First-principles data

Within r2SCAN, Mg on Ru's site in RuTi [Pm-3m] is found to have a Bader charge on Mg of 1.50 e, an atomic magnetic moment of magnesium of 0 μ_B, a V_rel of 4.6 Å3, a nearest Mg–Ti separation of 2.71 Å and a nearest Mg–Ru separation of 3.05 Å.

Within r2SCAN, Mg diffusion via vacancies in tetragonal NbAl3 (niobium trialuminide) [I4/mmm, no. 139] (substitutional on the Al site, paired with V_Al) is found to have a net Bader charge of the Mg atom in the transition state of 1.54 e, a local magnetic moment on Mg in the transition state of 0 μ_B, a transition-state relaxation volume of 4.0 Å3, a shortest Mg–Al separation in the transition-state geometry of 2.72 Å and a shortest Mg–Nb separation in the transition-state geometry of 2.88 Å.

Within r2SCAN+rVV10, one Mg atom on suspended single-layer 1H-MoTe2 with one O substituting for Te on the upper side (relaxed adsorption configuration, approached from below) is found to have a Bader charge on the Mg atom of 0.51 e, a Hirshfeld spin population of Mg, N↑ − N↓ of 0.00 μ_B, a net spin moment of 0.0 μ_B and a minimum Mg–Te separation of 3.22 Å.

The Be_Si-Mg_Si associate in 4H-silicon carbide (4H polytype, charge -2, on the Si site with 4 C at 1.88 to 1.89 Å, atom: Mg with 4 C at 2.07 to 2.18 Å, part of the defect) was studied in r2SCAN (remark: the ground state's spin is unsure), where its ground-state q_Bader(Mg) equals 1.56 e.